We ran r2SCAN on the GaN–a-Al0.7Si0.3O1.65 interface (remark: a learned potential made the glass) and found that its density of the dielectric is 2.55 g cm⁻³ and its insulator ε∞ is 2.39. When amorphous Al0.9La0.1O1.5 on 4H-SiC is calculated with r2SCAN (remark: a learned potential made the glass), the density of the dielectric is 3.30 g cm⁻³ and the insulator ε∞ is 2.77. When the 4H-SiC–a-Ta0.7La0.3O1.34N0.57 interface is calculated with r2SCAN (remark: a learned potential made the glass), the density of the dielectric is 7.62 g cm⁻³ and the insulator ε∞ is 4.98. When the 4H-SiC–a-Nd0.6Sc0.4O1.5 interface is calculated with r2SCAN (remark: a learned potential made the glass), the density of the dielectric is 5.56 g cm⁻³ and the insulator ε∞ is 4.06. When the 4H-SiC–a-SiZrO4 interface is calculated with r2SCAN (remark: a learned potential made the glass), the density of the dielectric is 3.39 g cm⁻³ and the insulator ε∞ is 2.97. When amorphous Hf2La2O7 on GaN is calculated with r2SCAN (remark: a learned potential made the glass), the density of the dielectric is 7.39 g cm⁻³ and the insulator ε∞ is 4.08. We ran r2SCAN on the GaN–a-Hf0.6La0.4O1.8 interface (remark: a learned potential made the glass) and found that its density of the dielectric is 7.77 g cm⁻³ and its insulator ε∞ is 4.11.